DFT results

compound	space group	functional	heat of formation [eV/atom]
Cu3Ca2O4Cl2	I4/mmm, No. 139	r²SCAN	-1.73
Li2Pd5F12	Immm	r²SCAN	-1.73
IrCsSe2	P63/mmc, No. 194	GGA-PBE	-0.57
Ir3ErSi2	Imma, No. 74	GGA-PBE	-0.94